Simulation summary

HSE06-D3(BJ)//r2SCAN+rVV10 gives the reaction PH2* → PH* + H* (decomposition of an adsorbed fragment; the group's H moves to a surface Ge atom that is two bonds from its site, and its P atom bonds to a surface Ge atom that is two bonds from its site) at the two atoms of one dimer (Ge-PH2 and Ge-H) on otherwise clean Ge(001)-2×1, strained by +1.5% in its plane (2.64 nm² cell) (remark: r2SCAN+rVV10 missed its lab check on barriers; a state with two lone dangling bonds may have a lower, spin-polarized form; a structure isn't fully relaxed; its electronic state is in doubt; the path was followed in a higher electronic state) an activation barrier of 1.63 eV and a reverse barrier of 1.06 eV.
PBEsol on r2SCAN geometries gives the recoil ejection of H2O from the surface of hydroxylated monoclinic HfO2(-111), with 2.3 terminal OH and 2.3 bridging OH per nm², then modified (added HF: 6.1 per nm²) (kick along the outward normal to the group H2O as a whole, which has no covalent bonds to the surface and whose O is outermost, 1.31 nm² cell at 0 K) (remark: not checked against measurements) a frozen-atom removal energy (to take neutral H2O far away with every atom frozen) of 0.96 eV.